Simulation summary

GaScBN<sub>3</sub> in P3m1 (on the lattice of GaAlBN3) was studied in DFT (PBE), where its calculated minimum direct band gap equals 2.549 eV.

Ba3Ti2SnO9 in Pmm2 was studied in hybrid DFT (HSE06), where its calculated minimum direct band gap equals 3.879 eV.

TiSi<sub>2</sub>O<sub>6</sub> in C2 was studied in rigid-ion Morse (force field), where its atomic volume equals 14 Å^3/atom.

Within DFT (PBEsol), CoTi in Pm-3m (on the lattice of CoGa) is found to have a DOS near E<sub>F</sub> (about ±0.2 eV) of 1.257 states/eV per atom, an avg. Fermi velocity v<sub>F</sub> of 3.461 10⁵ m/s and a maximum local spin moment of 0.000 μ_B.